1. CuInNbZn (Pmmm): r2SCAN meta-GGA energy of formation -0.1 eV per atom
2. Ca₄ClFN₂ (R3̄m): HSE06 hybrid DFT theoretical band gap 3.3 eV
3. CuLa₈Rh₅ (I4̄): r2SCAN meta-GGA electrons per atom (filled shells, La 5d) 2.1, band centre from the Fermi level (filled shells, La 5d) -2.09 eV, electrons per atom (filled shells, La 4f) 0.2, band centre from the Fermi level (filled shells, La 4f) -1.99 eV, electrons per atom (filled shells, Rh 4d) 8.4, band centre from the Fermi level (filled shells, Rh 4d) -2.47 eV
4. AsCl₆CsNa (P312): r²SCAN+rVV10 shifted to the HSE06 gap theoretical onset above band gap 0.02 eV, onset of direct absorption at 10 per μm 2.73 eV, direct absorption at 589 nm 0.51 per μm, efficiency of an ideal solar cell 0.5 μm thick by direct absorption 7.9 %